Simulation summary

* HfZrO4 [Pc], vacancy of Hf, polar orthorhombic phase, Hf and Zr in alternate (001) planes, charge -3, spin 1/2, about C1 symmetry, nucleus: Zr with 7 O at 2.00 to 2.31 Å, 2.14 Å from the atom with the most spin: PBEsol on HSE06 geometries (remark: this charge is never the stable one; the isotropic part is numerically unsure by about 3 MHz; the isotropic part lacks core polarization) ⁹¹Zr isotropic hyperfine coupling constant 10.6 MHz
* monoclinic zirconia [P2<sub>1</sub>/c], interstitial O (O<sub>i</sub>), charge -1, spin 1/2, about C1 symmetry, nucleus: Zr with 8 O at 2.07 to 2.36 Å, 2.21 Å from the atom with the most spin: PBEsol on HSE06 geometries (remark: this charge is never the stable one; the isotropic part is numerically unsure by about 3 MHz; the isotropic part lacks core polarization) ⁹¹Zr isotropic hyperfine coupling constant 11.1 MHz